| crystal | case | functional | remark | result |
|---|---|---|---|---|
| SiH3(ads) on F-precovered Mo(110) with an F areal density of 10.7 × 10^14 cm⁻² | cell cross-section 1.12 nm^2 | r2SCAN+rVV10//rev-vdW-DF2 | the same calculation in rev-vdW-DF2 missed its lab check on clean surfaces; the layer rearranges into a higher form than its reference, and a lower one may exist; an adsorbed state may be short-lived; the layer has a lower arrangement that the search missed | formation energy referenced to gas-phase SiH4 and H2 -1.95 eV; change in adsorbate binding energy from the clean surface (positive = weakened, negative = strengthened) 0.41 eV |
| O vacancy that has trapped two H in amorphous Ga–Zn oxide of composition Ga:Zn = 5:1 | averaged over sites, EF = CBM, ½O2 and ½H2 references | HISS | a learned potential made the glass; not checked against measurements | formation energy in charge state +2 5.26 eV; formation energy in charge state 0 4.24 eV |
| SiN/Ir(111) adsorption system | - | RPBE//rev-vdW-DF2 | the same calculation in rev-vdW-DF2 missed its lab check | E_f [NH3(g)/SiH4(g)/H2(g) reference] 0.32 eV |
| single N-for-O substitution in an amorphous InGaZnO4 model obtained by cooling at 3 K ps⁻¹ | O site with O–Ga bonds of 1.89, 1.89 and 1.92 Å before defect formation, εF at the CBM, μ = ½E(N2) and ½E(O2) | DD-PBE0 | a learned potential made the glass; not checked against measurements, and a related check on crystals missed; a single hole may be bound too weakly; one site in one model; includes a lasting rearrangement of the glass | formation energy in charge state 0 4.62 eV |
| atomic Rh adsorbed on Rh(111) precovered with 7.9 CO per nm² | cell cross-section 1.01 nm^2 | rev-vdW-DF2 | this method missed its lab check on clean surfaces | formation energy referenced to solid Rh 1.53 eV; change in adsorbate binding energy from the clean surface (positive = weakened, negative = strengthened) -0.02 eV |
| RuF(ads) on I-precovered Ru(0001) with an I areal density of 5.9 × 10^14 cm⁻² | cell cross-section 1.02 nm^2 | RPBE//rev-vdW-DF2 | the same calculation in rev-vdW-DF2 missed its lab check on clean surfaces | E_f [reference phases: Ru(s), HF(g), H2(g)] 1.36 eV; change in adsorbate binding energy from the clean surface (positive = weakened, negative = strengthened) 1.10 eV |
| SiHN(C(CH3)(NCH3))(CH3) adsorbed on Si-terminated CoSi2(111) | - | optB88-vdW//rev-vdW-DF2 | the same calculation in rev-vdW-DF2 missed its lab check | formation energy w.r.t. CH4(g) + NH3(g) + SiH4(g) + H2(g) 2.28 eV |
| amorphous indium zinc oxide (5:1 In:Zn) with one O replaced by N | at an O site with original bond lengths of 1.86 and 1.98 Å (Zn–O) and 2.04 Å (In–O), EF at the CBM, relative to ½N2 and ½O2 | DFT-r2SCAN | a learned potential made the glass; not checked against measurements, and a related check on crystals missed; one site in one model | formation energy in charge state +1 4.67 eV |
| adsorbed CH on Si-terminated C54-TiSi2(111) | - | rev-vdW-DF2 | this method missed its lab check | formation energy referenced to gas-phase CH4 and H2 1.10 eV |